Calculated properties

According to optB86b-vdW, the PtSSe-on-PtS2 bilayer, AbC BcA stacked, with the PtSSe layer ordered Se-Pt-S upward (sites lettered from the bottom, anions in capitals, strained to a common lattice) (remark: not checked against measurements) has a computed band gap of 1.03 eV.

At the G0W0@ωB97X-D3(BJ)//ωB97X-D3(BJ) level, gaseous AlF3(OMe2) (name: (dimethyl ether)trifluoroaluminium) shows an EB of occupied level 1 (numbered from the HOMO, degenerate levels grouped) of 12.9 eV.

According to optB88-vdW on rev-vdW-DF2 geometries, an ordered monolayer of the thiol C11H24OS (R-SH → RS* + H*, R = 11-hydroxyundecyl, H* on a surface anion) on clean rutile TiO2(110) (5.23 molecules per nm², 2 per cell) (remark: not checked against measurements; sensitive to the slab's thickness; not every molecule is bonded to the surface; protons moved, so the layer isn't quite the equation's product) has an average reaction energy per adsorbate (uncoated surface and gas as reference, negative = favourable) of -2.04 eV.

At the HISS level, an O vacancy near the interface of orthorhombic HfO2(100) on amorphous SiO2 (3.0 Å into the amorphous SiO2 from interface 1, at a site bonded to 2 Si) (remark: one site in one model; the same calculation in HSE06 missed its lab check) shows an Et − EV (+2/0, o-HfO2) of 2.92 eV.

At the HSE06 ΔSCF on r2SCAN+rVV10 geometries level, a Hf atom (bonded to 4 N, and to F of the surface) of intact adsorbed Hf(NEtMe)4 on fluorine-terminated (101) surface of α-cristobalite SiO2 with 4.9 F atoms/nm² (coverage 0.61 per nm²) (remark: its lab check passed, but had no case like this; its calibration, in a metal, may not carry over; less sure for a transition metal in a compound) shows a Hf 4f7/2 binding energy (referenced to the vacuum level of the adsorbate-free surface, calibrated to one measured line) of 21.34 eV.

According to LC-ωPBE-D3(BJ)/SMD//B3LYP-D4, the aqueous-phase attack of H2O on the oxide of SiGe (modeled by the Ge(OH)3-OSiH3 cluster) with rupture of the Ge–O bond (1 further explicit water, in pure water, associative path) (remark: this method missed its lab check) has a free energy of activation ΔG_act (25 °C, max. rise from reactants or any prior minimum) of 82.2 kJ mol⁻¹ and a log10 of the Eyring rate constant per bond (s⁻¹) in pure water at 25 °C of -1.6.

According to TASK, interstitial H near the interface of SiO2 on Si0.75Ge0.25(110) strained to Si (1.3 Å into the amorphous SiO2 from interface 1, bonded to 1 O at charge +1, bonded to 1 Si at charge -1) (remark: one site in one model; one charge is only metastable; its rebonding leaves an atom further out short of a bond; the same calculation in HSE06 missed its lab check) has a trap energy ET − EV for the +1/0 transition, with respect to the Si0.75Ge0.25 valence band of -0.10 eV.

According to PBEsol on HSE06 geometries, C_O-Ba_Hf in monoclinic HfO2 (charge +1, spin 1/2, on the O site with 3 Hf at a mean 2.08 Å, about C1 symmetry, nucleus: Hf with 6 O at 2.07 to 2.22 Å and 1 C at 2.37 Å, 2.37 Å from the atom with the most spin) (remark: this charge is never the stable one) has a net spin within the atom's Voronoi cell of 0.023 electrons.

According to RPBE, a single Pb adatom on Ru(0001) (remark: the same calculation in r2SCAN+rVV10 missed its lab check on metal adatoms) has an Eb of the adatom relative to the free atom (negative = bound) of -3.585 eV.

According to LC-ωPBE-D3(BJ)/SMD//B3LYP-D4, the Si-O bond-breaking step in wet etching of SiO2 (modeled by the Si(OSiH3)(OH)2-OH cluster) by liquid water (3 further explicit waters, in pure water, associative path) (remark: this method missed its lab check) has a free energy of activation ΔG_act (25 °C, max. rise from reactants or any prior minimum) of 83.9 kJ mol⁻¹ and a log10 of the Eyring rate constant per bond (s⁻¹) in pure water at 25 °C of -1.9.

At the HSE06 level, Vac_O-Zn_Al in sapphire (Al2O3) (charge +2, spin 1/2, about C1 symmetry, nucleus: O with 4 Al at 1.86 to 1.98 Å, 5.9 Å from the atom with the most spin) shows a local p-channel spin population (PAW-sphere projection) of 0.024 electrons.

According to PBEsol, Ru at the Rh(111)/N-terminated wurtzite AlN(000-1) coincidence interface (one solute atom per 0.75 nm², matched at 4:3 surface cells, rotated by 30°, AlN strained by -0.1% and -0.1%) (remark: the same calculation in r2SCAN missed its lab check; an idealized interface, with no sites tried inside the AlN) has a Rice-Wang embrittlement energy per solute atom, signed negative for embrittlers and positive for cohesion enhancers, solute ending up on the Rh fracture surface of -0.01 eV.